amorphous Ta2O5 with 4.7 OH per 100 Å² of surface, tetrakis(dimethylamido)hafnium adsorbed, supercell area of 1.27 nm² / r2SCAN+rVV10 (remark: one patch of a glass that a learned potential made; the slab has a lower form) / nearest-neighbour distance from the molecule's N to surface Ta: 2.14 Å / nearest-neighbour distance from the molecule's Hf to surface O: 2.17 Å / nearest-neighbour distance from the molecule's N to surface H: 1.75 Å / largest Hf-N bond stretch on adsorption: 15 % / Bader net charge of the adsorbate: 0.25 e